Computed values

Within r2SCAN molecular dynamics, a recoiling W atom in WS2 (2H polytype, bonded to 6 S, 150-atom cell at 0 K, at r2SCAN+rVV10's lattice, kicked along [-1 0.73 0.27 -0.02], 55° from pointing at a bonded neighbour, on a line that passes 0.8 Å from the W atom 3.1 Å ahead) (remark: not checked against measurements; from the kinematics of one head-on collision with a free atom) is found to have a lowest Xe ion impact energy that can deliver the threshold recoil for any residual damage of 50.5 eV and an electron beam energy threshold for any lasting displacement damage of 1600 keV.